First-principles data

* gaseous GaF3(CO)⁻, doublet, anion of: carbonyltrifluorogallium: ωB97X-D3(BJ) Hirshfeld charge on the Ga atom 0.51 e, Hirshfeld charge on each F atom -0.39 e, Hirshfeld charge on the carbonyl ligand -0.35 e, Hirshfeld spin population on the Ga atom 0.16, Hirshfeld spin population on each F atom 0.01, Hirshfeld spin population on the carbonyl ligand 0.79
* gaseous GaMe(OMe)⁻, singlet, anion of: methoxo(methyl)gallium: ωB97X-D3(BJ) Hirshfeld charge on the Ga atom -0.12 e, Hirshfeld charge on the methyl ligand -0.39 e, Hirshfeld charge on the methoxo ligand -0.49 e
* gaseous GaH2(NH3)⁺, singlet, cation of: amminedihydridogallium: ωB97X-D3(BJ) Hirshfeld charge on the Ga atom 0.68 e, Hirshfeld charge on each lone H on the central Ga -0.05 e, Hirshfeld charge on the ammine ligand 0.43 e
* gaseous GaCl(NH2), name: amidochlorogallium: ωB97X-D3(BJ) Hirshfeld charge on the Ga atom 0.39 e, Hirshfeld charge on the Cl atom -0.24 e, Hirshfeld charge on the amido ligand -0.15 e, Hirshfeld spin population on the Ga atom 0.75, Hirshfeld spin population on the Cl atom 0.13, Hirshfeld spin population on the amido ligand 0.12